Computed values

Q: What does PBEsol+DMFT give for LiVPO in Pmma?
A: The max. long-lived d moment (PM state) is 0.663 μB, the largest instantaneous d-shell moment m_inst is 1.784 μB and the quasiparticle mass renormalisation is 1.713.

Task: estimate the PET-OMat-S (machine-learned potential) result for FePt2Ga in P4/mmm, no. 123.
Answer: elastic modulus C44 60.07 GPa, Voigt-Reuss-Hill Poisson ratio ν_VRH 0.316, longitudinal sound speed in the polycrystalline material 3.804 km/s, isotropic aggregate VS 1.975 km/s and elastic-constant Debye temperature TD 269.7 K

Q: What does BLYP give for LaCoC2 in P41 (remark: doubtful: the gap is so narrow that the bands may be crossed or inverted)?
A: The calculated Eg is 0.02 eV.

Q: What does MVS give for Fe3Co4 in I4/mmm, no. 139?
A: The electronic DOS in a window of about ±0.2 eV centered on the Fermi energy is 0.554 states/eV per atom, the spin polarization P close to the Fermi level is -54.32 % and the largest local spin magnetic moment μ_spin is 2.973 μB.

Task: estimate the PBEsol result for Fe2Rh8Zn2SnPb3 in I4/mmm, no. 139 (under uniaxial strain of +0.8% in the [001] direction).
Answer: average volume per atom 15.3 Å³ per atom

Q: What does PET-OMAD-S (machine-learned potential) give for Al4S4BrClI2 in P1, no. 1 (remark: doubtful: it includes the strain energy of another functional's geometry)?
A: The ΔEf is -1.06 eV per atom.

Q: What does MACE-MPA-0 (machine-learned potential) give for NiHgC6N6 in Fm-3m, no. 225 (at the lattice parameters of NiZnC6N6)?
A: The elastic modulus C11 is 111.8 GPa, the elastic modulus C12 is 62.55 GPa and the elastic modulus C44 is -5.50 GPa.

Task: estimate the PBEsol result for Co5RuCu in I4mm, no. 107.
Answer: ΔEf 0.12 eV per atom

Q: What does PET-OMat-S (machine-learned potential) give for orthorhombic YCrO3 (under uniaxial strain of +0.8% in the [100] direction) (remark: not the ground state)?
A: The average volume per atom is 11.4 Å³ per atom.

Q: What does HSE06 give for RbMnS2 in I-4m2, no. 119 (at the lattice parameters of RbMnSe2)?
A: The net spin moment is 1.00 μ_B/atom.

Task: estimate the SevenNet-0 (machine-learned potential) result for Cu5Ni3 in Cmmm.
Answer: average volume per atom 11.4 Å³ per atom

Q: What does PET-MAD-S 1.6 (machine-learned potential) give for Nb5Mo3 in P4/mmm (-0.8% uniaxial strain along [001])?
A: The average volume per atom is 17.2 Å³ per atom.

Q: What does HSE06 give for CaSF6 in C2/m, no. 12?
A: The calculated Eg is 5.35 eV.

Task: estimate the PET-MAD-S 1.6 (machine-learned potential) result for Ag2CuSbS4 in I-42m, no. 121.
Answer: elastic modulus C44 23.57 GPa, Voigt-Reuss-Hill Poisson ratio ν_VRH 0.367, longitudinal sound speed in the polycrystalline material 4.114 km/s, isotropic aggregate VS 1.884 km/s and elastic-constant Debye temperature TD 224.2 K

Q: What does PET-OMAD-S (machine-learned potential) give for TiPd2Al in P6_3/mmc, no. 194 (remark: without LO-TO splitting)?
A: The top zone-centre optical mode is 345 1/cm.

Q: What does r2SCAN give for ZrCo7 in Fm-3m, no. 225?
A: The bulk elastic modulus is 171 GPa.

Task: estimate the HSE06 result for LiPd2Sb in Fm-3m (on the lattice of YPd2Sb).
Answer: electronic DOS in a window of about ±0.2 eV centered on the Fermi energy 0.391 states/eV per atom, average Fermi velocity 8.558 10⁵ m/s, arithmetic mean of the Voigt and Reuss shear moduli 9.64 GPa, Hill-averaged Young's modulus 26.10 GPa, elastic modulus C11 46.01 GPa and elastic modulus C12 21.54 GPa

Task: estimate the rVV10 result for ReOF4 in C2/c.
Answer: bulk elastic modulus 17 GPa

Task: estimate the r2SCAN result for In2GaAlSb4 in R3m, no. 160.
Answer: average volume per atom 32.2 Å³ per atom

Task: estimate the rSCAN result for ZrRhAl5 in P4/mmm, no. 123.
Answer: average volume per atom 16.8 Å³ per atom

Task: estimate the rMS-RPBEl result for CsInSe in P4/nmm, no. 129.
Answer: lowest photon energy hν with α ≥ 10 μm⁻¹ 2.184 eV, power reflection coefficient at 589 nm 27.15 %, optical constant n at 589 nm 3.112, 589 nm extinction coefficient 0.422, optical constant n at 193 nm 1.193 and 193 nm extinction coefficient 1.069

Q: What does PBEsol give for MgZn2O3 in P3m1, no. 156 ([11-20] axis strained by +2.4%, remaining dimensions unchanged) (remark: without LO-TO splitting)?
A: The top zone-centre optical mode is 590 1/cm.

Q: What does HLE17 give for MgCoIrSn in F-43m, no. 216 ((110) plane strained biaxially by +1.5%)?
A: The electronic DOS in a window of about ±0.2 eV centered on the Fermi energy is 0.454 states/eV per atom, the average Fermi velocity is 5.961 10⁵ m/s, the spin polarization P close to the Fermi level is -9.35 % and the largest local spin magnetic moment μ_spin is 1.352 μB.

Task: estimate the B3PW91 result for Hg3Pb2S2Te3 in Cm, no. 8 (at the lattice parameters of Cd2Hg3S2Te3).
Answer: calculated Eg 1.19 eV